Computed values

Calculations on one NO molecule in a-SiO$_2$ (at one cell's bottleneck, in a ring of 9 Si and 9 O atoms, centred 2.25 Å from the nearest atom of the undisturbed glass, closest contact O to O 2.51 Å) with r2SCAN+rVV10 (remark: not checked against measurements; a learned potential made the glass; the search can miss sites where the gas takes an electron or reacts) yield a permeation barrier (highest point on the lowest-barrier path through the glass, relative to the free gas) of 0.64 eV, a diffusion energy barrier ΔE$_{diff}$ (top of the easiest pathway through the glass, with the lowest-energy site as zero) of 0.98 eV and a ΔZPE (permeation barrier) of 0.05 eV.